Simulation summary

According to r2SCAN+rVV10, the Ca<sub>In</sub> defect in ordered In<sub>0.75</sub>Al<sub>0.25</sub>As (P-43m, no. 215) (ordered alloy) has a number of unpaired electrons (q = 0) of 1 and a number of unpaired electrons (q = -1) of 0.0.
At the r2SCAN+rVV10 on r2SCAN geometries level, an extra W atom in amorphous HfAl2O5 (charge +5, Fermi level at mid-gap, mean over cells' lowest sites) (remark: not checked against measurements; a learned potential made the glass) shows an E<sub>sol</sub> (ref. bulk W) of 3.15 eV and a solution energy referenced to the isolated W atom of -5.20 eV.
According to hybrid DFT (HSE06), the Y<sub>Al</sub>-Si<sub>Al</sub> complex in AlN (aluminum nitride) (charge 0, spin 1/2, about C1 symmetry, nucleus: N with 1 Si at 1.81 Å and 3 Al at 1.90 to 1.96 Å, 1.81 Å from the atom with the most spin) has a p-projected spin magnetization within the atom's PAW sphere of 0.034 electrons.
According to transition-state theory on rev-vdW-DF2//r2SCAN+rVV10, the reaction GeCl4(g) + H* → GeCl3* + HCl(g) (exchange with a surface group; the two bonds swap partners) at a surface Si atom on H/Si(111) (slab model with a 1.15 nm² lateral cell) (remark: not checked against measurements) has a log10 of the rate in s⁻¹ per unoccupied site for gas-phase reactant at 1 Torr crossing the barrier at 400 °C of -10.3, a log10 of the rate in s⁻¹ per unoccupied site for gas-phase reactant at 1 Torr crossing the barrier at 600 °C of -7.3, a log10 of the rate in s⁻¹ per unoccupied site for gas-phase reactant at 1 Torr crossing the barrier at 800 °C of -5.3, a log10 of the rate in s⁻¹ per unoccupied site for gas-phase reactant at 1 Torr crossing the barrier at 1000 °C of -3.9, a log10 of the rate constant in s⁻¹ from the adsorbed state at 400 °C of -1.2 and a log10 of the rate constant in s⁻¹ from the adsorbed state at 600 °C of 2.1.